Computed values

CsRbOsO$_{4}$(100) (I$\bar{4}$), 13.2 Å film; PBEsol; specific surface energy 0.2 J/m²
Y$_{2}$HfO$_{5}$(001) (Cmcm), 10.8 Å film; r2SCAN; specific surface energy 1.4 J/m²
Pt$_{5}$Ag$_{4}$(110) (I4/mmm), 12.0 Å film; SevenNet-0 (machine-learned potential); specific surface energy 1.3 J/m²
ScRhSi$_{3}$(100) (Cmmm), 7.8 Å film; HSE06 (remark: doubtful: it includes the strain energy of another functional's geometry); specific surface energy 1.6 J/m²
MgIrP (P21/c), (010) surface, 7.7 Å film; PBEsol; specific surface energy 1.5 J/m²
La$_{3}$RhAl$_{3}$Ge$_{2}$(10$\bar{1}$0) (P$\bar{6}$2m), 18.7 Å film; PET-OMat-S (machine-learned potential); specific surface energy 0.8 J/m²
PdAu2In6 (Immm), (001) surface, 6.9 Å film; PBEsol; specific surface energy 0.7 J/m²
La$_{3}$Cu$_{2}$Sn$_{2}$(100) (Immm), 8.8 Å film; r²SCAN+D3(BJ)-ATM (remark: doubtful: it includes the strain energy of another functional's geometry); specific surface energy 1.2 J/m²
Cd$_{3}$STe$_{2}$(010) (Imm2), 13.3 Å film; HISS+SOC (remark: doubtful: it includes the strain energy of another functional's geometry); specific surface energy 0.3 J/m²
BaSrZnAl(11$\bar{2}$0) (R3m), 6.7 Å film; PBEsol; specific surface energy 0.6 J/m²
Ba$_{2}$LaRh(100) (P4/nmm), 6.1 Å film; HISS+SOC (remark: doubtful: it includes the strain energy of another functional's geometry); specific surface energy 0.5 J/m²
MgCd$_{3}$ZnTe$_{5}$(11$\bar{2}$0) (R3m), 6.8 Å film; r2SCAN; specific surface energy 0.3 J/m²
NbZnGa (P4/nmm), (100) surface, 7.3 Å film; r²SCAN+SOC; specific surface energy 2.0 J/m²
Ta$_{3}$Mo(100) (Pmma), 4.6 Å film; r²SCAN+SOC (remark: doubtful: it includes the strain energy of another functional's geometry); specific surface energy 2.8 J/m²
La$_{2}$ZnVO$_{6}$(11$\bar{2}$0) (R$\bar{3}$), 11.1 Å film; PET-OMat-S (machine-learned potential); specific surface energy 0.8 J/m²
PtBiSb(001) (P2$_{1}$3), 9.9 Å film; SevenNet-0 (machine-learned potential); specific surface energy 0.4 J/m²
Ba$_{4}$Sr$_{3}$Ca$_{2}$(110) (C2/m), 12.5 Å film; r²SCAN+SOC; specific surface energy 0.4 J/m²
RuRh2 (I4/mmm), (001) surface, 5.7 Å film; HISS (remark: doubtful: it includes the strain energy of another functional's geometry); specific surface energy 2.6 J/m²
Ca$_{2}$Cu$_{4}$SiGe(10$\bar{1}$0) (P$\bar{3}$m1), 10.6 Å film; r2SCAN; specific surface energy 1.4 J/m²
TaNbW$_{2}$(110) (P4/mmm), 6.8 Å film; HSE06 (remark: doubtful: it includes the strain energy of another functional's geometry); specific surface energy 3.2 J/m²
Zr5Mo (P4/mmm), (101) surface, 6.4 Å film; r²SCAN+SOC (remark: doubtful: it includes the strain energy of another functional's geometry); specific surface energy 1.8 J/m²
IrIn(010) (C2/m), 6.7 Å film; r²SCAN+SOC (remark: doubtful: it includes the strain energy of another functional's geometry); specific surface energy 1.3 J/m²
BaCeN$_{2}$(11$\bar{2}$0) (P6$_{3}$/mmc), 7.3 Å film; r2SCAN; specific surface energy 0.7 J/m²
Sc$_{2}$HfCu(110) (P4/mmm), 6.7 Å film; HSE06 (remark: doubtful: it includes the strain energy of another functional's geometry); specific surface energy 1.4 J/m²